{"compound": "SrCaIr2Fe2Sn4", "space_group": "C222", "method": "optB86b-vdW", "remark": "not the ground state", "magnetic moment [μB per atom]": 0.45}
{"compound": "L10 PdNi", "method": "mBEEF", "remark": "doubtful", "magnetic moment [μB per atom]": 0.00}
{"compound": "CrNb3C4", "space_group": "Pm-3m", "system": "under biaxial strain of -2% in the (001) plane", "method": "LDA (VWN)", "magnetic moment [μB per atom]": 0.22}
{"compound": "Mn2LaGe2N", "space_group": "Cmmm", "system": "under biaxial strain of +2% in the (001) plane", "method": "HSE03", "magnetic moment [μB per atom]": 0.00}
{"compound": "B2 RhMn", "method": "SCAN+rVV10", "magnetic moment [μB per atom]": 2.06}
{"compound": "CuC4N2H4Cl2", "space_group": "C2/m", "system": "at 6 gigapascals", "method": "HSE06+D3(BJ)", "magnetic moment [μB per atom]": 0.08}
{"compound": "MnCo4Fe", "space_group": "P3m1", "method": "AM05", "remark": "doubtful", "magnetic moment [μB per atom]": 1.21}
{"compound": "Sr4BiMoH4", "space_group": "Cmmm", "method": "PBEsol", "magnetic moment [μB per atom]": 0.47}
{"compound": "FeAlSr6O2", "space_group": "Fm-3m", "method": "LDA", "magnetic moment [μB per atom]": 0.22}
{"compound": "PdMo2Te3Se3", "space_group": "R3", "method": "HSE06", "magnetic moment [μB per atom]": 0.44}
{"compound": "PtNi2CrN", "space_group": "P4/mmm", "method": "r²SCAN+SOC", "magnetic moment [μB per atom]": 0.76}
{"compound": "NiFe5", "space_group": "P4/mmm", "system": "under uniaxial strain of -3% in the [001] direction", "method": "r2SCAN", "remark": "not the ground state", "magnetic moment [μB per atom]": 2.43}
{"compound": "V5Pd", "space_group": "Cmmm", "system": "on the lattice of Nb5Pd", "method": "PBEsol", "magnetic moment [μB per atom]": 0.16}
{"compound": "Ti3Co4Zn", "space_group": "R-3m", "method": "BEEF-vdW", "magnetic moment [μB per atom]": 0.25}
{"compound": "MnWV4", "space_group": "I-4m2", "method": "HSE06", "magnetic moment [μB per atom]": 0.28}
{"compound": "Cu2NiRh", "space_group": "Fm-3m", "method": "mBEEF", "magnetic moment [μB per atom]": 0.33}